Calculated properties

DFT (PBEsol) gives CuRh (P4/mmm) a volumetric mass density of 10.96 g/cm^3, an average nearest-neighbor distance ⟨dNN⟩ of 2.605 Å, a mean nearest-neighbour (NN) distance of rhodium for a coordination number of 12 of 2.613 Å and a mean nearest-neighbour (NN) distance of copper for a coordination number of 12 of 2.613 Å.
DFT (PBE) predicts that the (0001) surface of alpha-quartz GeO2 (P3221) (9.6 Å film) has an average nearest-neighbor distance ⟨dNN⟩ of 1.757 Å, an extent of the slab's atomic coordinates along the surface normal of 7.152 Å and a minimum interatomic distance of 1.748 Å.
DFT (PBEsol) gives Bi substituting for Se in Li4BaSe2I2 (P4/mmm) (1 of 8 replaced) a net magnetic moment of the simulation cell (spin only) of 1 μ_B and a maximum site-projected spin moment of 0.823 μ_B.
RPBE gives cubic Laves phase NaAu2 a DOS near EF (about ±0.4 eV) of 0.257 states/eV per atom.
DFT (r2SCAN) predicts that a neutral vacant Ta site (site 1 of 2) in Ta2WMoP4 (Amm2) (24-atom simulation cell) has a DOS near EF (about ±0.4 eV) of 0.347 states/eV per atom.
PBE+D3(BJ) gives a (10-10)-oriented hexagonal InGaO3 surface (slab thickness = 11.5 Å) an ionisation energy of 5.87 eV.
DFT (PBE) predicts that a (110) surface slab of K (about 11 Å thick, with magnesium in place of the outermost potassium) has a workfunction of 3.14 eV.
DFT (PBE) predicts that ZrW2TiC4 (C2/m) has a cell length a of 10.43 Å, a unit-cell edge length b of 3.117 Å, a lattice constant c of 5.467 Å, a volumetric mass density of 10.52 g/cm^3, an average nearest-neighbor distance ⟨dNN⟩ of 2.163 Å and a cell angle beta (conventional cell) of 99.76 deg.